DFT results

[r2SCAN] Hf5CN4 (space group R-3m), (10-11) surface, ending in Hf over N, Hf, N, Hf and C and, on the other side, ending in N over Hf, N, Hf and C: average surface energy of the two slab faces = 2.59 J/m^2, mean tensile surface stress averaged over in-plane directions = -0.4 N/m
[r2SCAN] Ba4SrSn5O15(001) surface (space group P4/mmm), top layer BaO, then SnO2, BaO, SnO2 and SrO and, on the other side, top layer SnO2, then BaO, SnO2, BaO, SnO2 and SrO: average surface energy of the two slab faces = 1.20 J/m^2, E − E_VBM of occupied surface states = 0.21 eV, depth of empty surface states below the conduction band minimum = 0.80 eV, mean tensile surface stress averaged over in-plane directions = 2.2 N/m
[r2SCAN] BaNiSn2Ge(101) surface (space group I4mm), top layer Ba, then Sn and Ni and, on the other side, top layer Sn, then Ge: average surface energy of the two slab faces = 0.81 J/m^2, mean tensile surface stress averaged over in-plane directions = 1.4 N/m
[r2SCAN] Ca3Ni7B2(01-12) surface (space group R-3m), top layer half a plane of Ca, then Ni and, on the other side, top layer half a plane of Ca, then B: average surface energy of the two slab faces = 1.68 J/m^2, mean tensile surface stress averaged over in-plane directions = 1.2 N/m
[r2SCAN] Y3Mg2RhIr2In(010) surface (space group Amm2), top layer Ir, then Y and, on the other side, top layer Mg, then YRhIn: average surface energy of the two slab faces = 1.28 J/m^2, mean tensile surface stress averaged over in-plane directions = 1.5 N/m
[r2SCAN+rVV10] BiAsSe(210) surface (space group Pnma), top layer half a plane of BiAsSe, then BiAsSe: average surface energy of the two slab faces = 0.55 J/m^2, mean tensile surface stress averaged over in-plane directions = 0.1 N/m
[r2SCAN] RhAs3(211) surface (space group Im-3), top layer As, then 2 Rh and, on the other side, top layer As, then As and As: average surface energy of the two slab faces = 1.37 J/m^2, mean tensile surface stress averaged over in-plane directions = 0.7 N/m
[r2SCAN] ZnMnHfS4 (space group Imma), (001) surface, ending in Hf2S4 over Zn and, on the other side, ending in Zn over 2 S: average surface energy of the two slab faces = 0.61 J/m^2, mean tensile surface stress averaged over in-plane directions = 0.8 N/m